Simulation summary

Zr(NMe2)4 adsorbed on fluorinated monoclinic HfO2(001), with 7.6 bridging F per nm², not dissociated, surface concentration 0.95E14 cm-2 by RPBE-D3//r2SCAN+rVV10 (remark: not checked against measurements; one of several forms of this termination; the surface is metastable, as it has a lower form) -> adsorption energy (negative if bound) -2.65 eV
Ti(C6H6)2 on Si-terminated C54 TiSi2(111) with 17.6 preadsorbed Si atoms per nm², slab area 1.82 × 10⁻¹⁴ cm² per cell by optB88-vdW//rev-vdW-DF2 (remark: the same calculation in rev-vdW-DF2 missed its lab check on clean surfaces; the layer is metastable) -> adsorption energy E_ads (negative = bound) -1.41 eV, shift in adsorption energy vs. the clean surface (positive if weaker) -0.25 eV
H2O adsorbed on F-bearing α-quartz SiO2(0001) (9.7 F per nm²), not dissociated, surface concentration 0.70E14 cm-2 by RPBE-D3//r2SCAN+rVV10 (remark: not checked against measurements) -> adsorption energy (negative if bound) -0.21 eV
hexafluoroacetylacetone (enol) adsorbed on Mo(110), with half a layer of O in threefold hollows (2×1), not dissociated, surface concentration 0.89E14 cm-2 by rev-vdW-DF2 (remark: not checked against measurements; at best metastable, as a reacted form is lower in r2SCAN+rVV10) -> adsorption energy (negative if bound) -1.12 eV